Calculated properties

[B2GP-PLYP-D3(BJ)//ωB97X-D3(BJ)] gas-phase dissociative electron attachment e⁻ + GeMe3(NC4H8) → GeMe2(NC4H8) + CH3⁻, ligand: pyrrolidino (remark: not checked against measurements): 0 K thermochemical threshold energy = 3.31 eV
[DFT (r2SCAN)] a-InGaZnO4, O atom (neighbours Ga at 1.88 Å (which has 5 O), Zn at 1.96 Å (3 O), In at 2.07 Å (4 O); 2.64 Å from the defect) at an O vacancy (charge +1; the missing O was bonded to 1 In, 1 Ga and 1 Zn; nearest metals Ga at 1.7 Å, Zn at 2.1 Å, In at 2.2 Å, Zn at 2.8 Å and Zn at 3.0 Å) (remark: a learned potential made the glass; this form is never the stable one in HSE06): s-projected atomic spin population (PAW sphere) = 0.002 electrons, on-site p spin magnetisation within the PAW radius = 0.052 electrons